Simulation summary

lanthanum gallium nitride (LaGaN2) (P3121), ε_[0001] = -3.6%, uniaxial | PBEsol (remark: doubtful) | hole eff. mass (directional harmonic avg.): 1.519 m0
CTe14 (R-3m) | rVV10 (remark: doubtful) | hole eff. mass (directional harmonic avg.): 1.101 m0
AgSeO3 (P21/m) | EV93 (remark: doubtful) | hole eff. mass (directional harmonic avg.): 2.862 m0
AuGaS2 (I-42d) | TASK | hole eff. mass (directional harmonic avg.): 0.428 m0 | median photon energy of the optical transitions: 6.074 eV
NiSr3N2O (P4/mmm), +1.5% isotropic strain within the (001) plane | PBEsol (remark: doubtful: the gap is so narrow that the bands may be inverted) | hole eff. mass (directional harmonic avg.): 0.832 m0
C10H3Br2Cl2IN2 (P1), under an applied pressure of 1 GPa | HSE06+D3 (remark: doubtful) | hole eff. mass (directional harmonic avg.): 6.261 m0
LaPS (Pnma), ε_[100] = -1.5%, uniaxial | r2SCAN | hole eff. mass (directional harmonic avg.): 2.187 m0 | energy difference ΔE with respect to the unstrained lattice: 2.314 meV per atom | longitudinal stress in uniaxial tension (+) or compression (−): -2.087 GPa
lithium thorium arsenide (Li2ThAs2) (P-3m1) | r2SCAN+SOC | hole eff. mass (directional harmonic avg.): 0.434 m0